Calculated properties

## gaseous BaH, name: barium monohydride
binary-encounter-Bethe (BEB) theory on Hartree-Fock orbitals with an ωB97M-V threshold results
remark: not checked against measurements; too low, as an outer core shell is left out
total electron-impact ionization cross section at 50 eV: 8.01 Å²
total electron-impact ionization cross section at 70 eV: 6.92 Å²
total electron-impact ionization cross section at 100 eV: 5.71 Å²
total electron-impact ionization cross section at 200 eV: 3.64 Å²
total electron-impact ionization cross section at 500 eV: 1.82 Å²
total electron-impact ionization cross section at 1000 eV: 1.03 Å²

## gaseous SiEt(OMe)2, name: ethyldimethoxosilicon
binary-encounter-Bethe (BEB) theory on Hartree-Fock orbitals with an ωB97M-V threshold results
remark: not checked against measurements
total electron-impact ionization cross section at 50 eV: 15.5 Å²
total electron-impact ionization cross section at 70 eV: 16.7 Å²
total electron-impact ionization cross section at 100 eV: 16.5 Å²
total electron-impact ionization cross section at 200 eV: 13.3 Å²
total electron-impact ionization cross section at 500 eV: 7.92 Å²
total electron-impact ionization cross section at 1000 eV: 4.82 Å²

## gaseous SiH2(OEt), name: ethoxodihydridosilicon
binary-encounter-Bethe (BEB) theory on Hartree-Fock orbitals with an ωB97M-V threshold results
remark: not checked against measurements
total electron-impact ionization cross section at 50 eV: 9.91 Å²
total electron-impact ionization cross section at 70 eV: 10.5 Å²
total electron-impact ionization cross section at 100 eV: 10.3 Å²
total electron-impact ionization cross section at 200 eV: 8.13 Å²
total electron-impact ionization cross section at 500 eV: 4.77 Å²
total electron-impact ionization cross section at 1000 eV: 2.89 Å²

## gaseous Si(NMe2)2(OMe), name: bis(dimethylamido)(methoxo)silicon
binary-encounter-Bethe (BEB) theory on Hartree-Fock orbitals with an ωB97M-V threshold results
remark: not checked against measurements
total electron-impact ionization cross section at 50 eV: 20.9 Å²
total electron-impact ionization cross section at 70 eV: 22.4 Å²
total electron-impact ionization cross section at 100 eV: 22.0 Å²
total electron-impact ionization cross section at 200 eV: 17.6 Å²
total electron-impact ionization cross section at 500 eV: 10.4 Å²
total electron-impact ionization cross section at 1000 eV: 6.32 Å²

## gaseous Al(C5Me5), name: (pentamethylcyclopentadienyl)aluminium
binary-encounter-Bethe (BEB) theory on Hartree-Fock orbitals with an ωB97M-V threshold results
remark: not checked against measurements
total electron-impact ionization cross section at 50 eV: 26.0 Å²
total electron-impact ionization cross section at 70 eV: 27.0 Å²
total electron-impact ionization cross section at 100 eV: 25.9 Å²
total electron-impact ionization cross section at 200 eV: 20.1 Å²
total electron-impact ionization cross section at 500 eV: 11.6 Å²
total electron-impact ionization cross section at 1000 eV: 7.01 Å²

## gaseous SnH3(NEt2), name: (diethylamido)trihydridotin
binary-encounter-Bethe (BEB) theory on Hartree-Fock orbitals with an ωB97M-V threshold results
remark: not checked against measurements
total electron-impact ionization cross section at 50 eV: 17.1 Å²
total electron-impact ionization cross section at 70 eV: 18.0 Å²
total electron-impact ionization cross section at 100 eV: 17.3 Å²
total electron-impact ionization cross section at 200 eV: 13.5 Å²
total electron-impact ionization cross section at 500 eV: 7.77 Å²
total electron-impact ionization cross section at 1000 eV: 4.68 Å²

## gaseous YMe2, name: dimethylyttrium
binary-encounter-Bethe (BEB) theory on Hartree-Fock orbitals with an ωB97M-V threshold results
remark: not checked against measurements; Hartree-Fock's electronic state may differ from DFT's
total electron-impact ionization cross section at 50 eV: 12.0 Å²
total electron-impact ionization cross section at 70 eV: 12.1 Å²
total electron-impact ionization cross section at 100 eV: 11.3 Å²
total electron-impact ionization cross section at 200 eV: 8.55 Å²
total electron-impact ionization cross section at 500 eV: 4.86 Å²
total electron-impact ionization cross section at 1000 eV: 2.91 Å²

## gaseous WCp(CO)2(NO), name: dicarbonyl(cyclopentadienyl)(nitrosyl)tungsten
binary-encounter-Bethe (BEB) theory on Hartree-Fock orbitals with an ωB97M-V threshold results
remark: not checked against measurements; Hartree-Fock's electronic state may differ from DFT's
total electron-impact ionization cross section at 50 eV: 21.0 Å²
total electron-impact ionization cross section at 70 eV: 22.8 Å²
total electron-impact ionization cross section at 100 eV: 22.7 Å²
total electron-impact ionization cross section at 200 eV: 18.7 Å²
total electron-impact ionization cross section at 500 eV: 11.3 Å²
total electron-impact ionization cross section at 1000 eV: 6.94 Å²